First-principles data

1. Be$_{6}$ZnCdO$_{8}$ (space group Imm2): PBE+D3 direction-averaged hole mass m$_{h}$ (harmonic mean) 1.354 mₑ
2. Nb2CN (space group P-3m1), neutral C vacancy, under +2% of biaxial strain in the (0001) plane, 36-atom cell: PBEsol DOS near E$_{F}$ (about ±0.4 eV) 0.448 states/eV per atom
3. Ru$_{3}$Ni(110) surface (space group Pmmm), 8.6 Å film: PBEsol DOS near E$_{F}$ (about ±0.2 eV) 1.304 states/eV per atom
4. LaCu$_{2}$Si$_{2}$(100) surface (space group I4/mmm), 6.2 Å film: PBEsol E$_{vac}$ − E$_{F}$ 3.92 eV
5. BN (boron nitride) (space group P$\bar{6}$m2), S substitutional on N (site 1 of 2), 1 in 18: rev-vdW-DF2 (remark: doubtful: the cell's symmetry or starting geometry may have kept it from a lower structure) energy of substitution 6.73 eV
6. Li3Bi (space group P63/mmc), (0001) surface, 17.0 Å film: PBE ionization potential (IP) 3.03 eV; vs lab value: Li3Bi (Fm-3m): ionisation energy 3.6 eV (photoemissive threshold)
7. TiMoAl$_{4}$ (space group Amm2), Zn substitutional on Al (site 3 of 4), 1 in 24: PBEsol energy of substitution 0.23 eV
8. tetragonal LaC2 (space group I4/mmm), (001) surface, 13.1 Å film: PBE+rVV10L (remark: doubtful: it includes the strain energy of another functional's geometry) E$_{surf}$ 0.96 J m-2
9. MoTaS2Se2 (space group P-6m2), I substituting for S, 1 in 8: LDA DOS near E$_{F}$ (about ±0.4 eV) 0.275 states/eV per atom
10. Sc$_{4}$InN$_{5}$ (space group I4/m): PET-OMAD-S (machine-learned potential) K$_{0}$ 197 GPa
11. CsRbNa2H4O4 (space group Cm): SevenNet-0 (machine-learned potential) highest phonon frequency at q = 0 for the cell used in the calculation 3758 cm^-1
12. SnGeSb4Se8 (space group C2/m), sheet, 2 layers: LDA ionization potential (IP) 5.47 eV
13. RhAuPb4 (space group I422), (100) surface, 7.0 Å film: LDA theoretical E$_{g}$ 0.00 eV
14. Ga2CO (space group R3m): PBEsol ΔH$_{f}$ -0.47 eV atom⁻¹
15. BiSbTe$_{3}$ (space group R3m), nanosheet, 2 layers: PBE0@PBE (remark: doubtful) ionization potential (IP) 5.08 eV
16. TaN (space group P-62m), neutral Ta vacancy (3-fold site), 36-atom cell, Ta-rich: PBE ΔE$_{f}$ 4.24 eV